Simulation summary

Compound & Space group & Method & Result \\
\hline
CoNa2F6 & P4_2/mnm, No. 136 & PBE+U & formation energy -2.46 eV per atom \\
Sc2GdB6 & P6/mmm, No. 191 & r2SCAN meta-GGA & maximum on-site magnetic moment 7.12 Bohr magnetons; saturation magnetic polarisation J_s 0.89 T; magnitude of the spin polarisation of the Fermi-level density of states 0.0 %; energy by which FM order is favored over the best competing order 0.0 meV per magnetic atom \\
BeH3PO3 & I2_12_12_1, No. 24 & GGA-PBE & theoretical direct gap E_g^dir 4.68 eV \\
VCrO3 & R-3, No. 148 & GGA-PBE & bulk modulus 206 GPa \\
LuLiSiO4 & I-4, No. 82 & r2SCAN meta-GGA & ion-clamped dielectric constant (r²SCAN) 3.33 \\
ordered Zr0.5Ti0.5Al & P4/mmm, No. 123 & r2SCAN meta-GGA & ρ_calc 4.54 g/cm3; energy above the lowest-energy combination of other phases 58 meV per atom; cohesive energy E_c 4.82 eV per atom; total density of states (TDOS) at E_F 0.78 per eV per atom \\
MgLi2F4 & R3m, No. 160 & r2SCAN meta-GGA & magnetization M 0.00 μB/atom \\
NaB2AsO6 & P1 & r2SCAN meta-GGA & formation energy -2.08 eV per atom \\